DFT results

Task: estimate the DD-PBE0 result for B1 Cl5 Ge1 H3 N1 Si1 (space group #11) (at a pressure of 1 GPa).
Answer: calculated electronic band gap 7.78 eV

Task: estimate the vdW-DF3-opt2 result for As1 Ca1 O6 Sb1 (space group #149).
Answer: calculated electronic band gap 3.24 eV

Q: What does HSE06 give for Pb3 S2 Te4 Zn3 (space group #99) (same cell size and shape as Pb₃Cd₃S₂Te₄)?
A: The calculated electronic band gap is 0.00 eV.

Task: estimate the HSE06 result for the cobalt titanium silicide Co₆TiSi₄ (space group #187).
Answer: calculated electronic band gap 0.00 eV

Task: estimate the r2SCAN+rVV10 result for In2 N3 P3 Sb4 (space group #156).
Answer: calculated electronic band gap 0.00 eV

Q: What does PBEsol+D3(BJ) give for CsSrBi (space group P4/nmm) (at 1 GPa)?
A: The calculated electronic band gap is 1.00 eV.

Q: What does HSE06 give for YIn5AlN7 (space group R3m)?
A: The calculated electronic band gap is 1.71 eV.

Q: What does GW (G0W0@r2SCAN) give for the magnesium cadmium mercury sulfide Mg₄CdHgS₆ (space group #1) (same cell size and shape as Mg₄CdHgSe₆)?
A: The calculated electronic band gap is 3.04 eV.